formula; symmetry; system; functional; remark; result
Al4RhEuSi2; P4/mmm; neutral Rh-on-Si antisite defect, 32-atom cell; PBEsol; -; "mean outward shift of the defect site's first shell of neighbours -0.097 Å; largest shift of a host atom 0.099 Å"
PdCoZr4; P4/mcc; -; r2SCAN; -; density of states within about 0.4 eV of the Fermi level 1.056 states/eV per atom
cubic RbCdF3; Pm-3m; Ag substituting for Cd, 1 in 7; r2SCAN; -; "net spin moment of the cell 1 μB; largest spin moment on one atom 0.559 μB"
SnPd5Se2; -; Mn at the Pd position (10-fold site) in a sheet, 1 in 20; HSE06; doubtful; work function 5.2 eV
Ni2SrF6; P-31m; -; HSE06; -; "lattice constant a 5.275 Å; lattice constant c 5.237 Å; density 4.197 g/cm³; mean distance to the nearest neighbour 2.061 Å; shortest distance between two atoms 2.013 Å"
InAlB4N2Sb4; Cm; -; LDA; doubtful: it includes the strain energy of another functional's geometry; energy of mixing from AlB2NSb2 and InB2NSb2 in the P3m1 structure -15.09 meV/atom
Ta3Mg5N8; R-3m; neutral Mg vacancy defect (site 1 of 3), 32-atom cell; HSE06; -; density of states within about 0.4 eV of the Fermi level 0.001 states/eV per atom
NbTiSi4; C2/m; -; r2SCAN; -; computed band gap 0.0 eV